## Ti₂TaCo₃ (No. 123), (101) surface plane, 5.5-Å-thick slab
DFT-r2SCAN results
electronic DOS in a window of about ±0.2 eV centered on the Fermi energy: 0.924 states/eV per atom

## 1T-niobium ditelluride, free-standing 2D crystal, 2-layer slab
HISS results
electronic DOS in a window of about ±0.2 eV centered on the Fermi energy: 0.477 states/eV per atom

## Ti₂NbC (No. 12), (100) surface plane, 9.9-Å-thick slab
DFT-PBEsol results
vacuum work function: 4.10 eV

## AgPbAsS₃ (No. 14)
DFT-HSE06 results
E_form: -0.30 eV per atom

## SnGe3Se3Te (Cm), (010) surface, 10.1 Å film
DFT-HSE06 results
ionization potential: 5.09 eV

## Rb₃PtH₅ (No. 127), neutral Rb-site vacancy (8-fold site), 36 atoms per supercell, pure elements as reference
vdW-DF-cx results
remark: doubtful: it includes the strain energy of another functional's geometry
formation energy E_f: 3.53 eV

## W₂SnS₅Te (No. 8)
HISS results
theoretical Eg: 0.93 eV

## YFeSi (No. 129), (100) surface plane, 12.0-Å-thick slab
rev-vdW-DF2 results
vacuum work function: 3.76 eV